Calculated properties

Crystal; Symmetry; System; Functional; Mean nearest-neighbour (NN) spacing [Å]; z_max − z_min of the slab's atomic positions [Å]; Shortest interatomic contact [Å]
Cu2HfSi2; I4/mmm, no. 139; (100) slab, 3.7 Å slab; r2SCAN meta-GGA; 2.395; 2.071; 2.323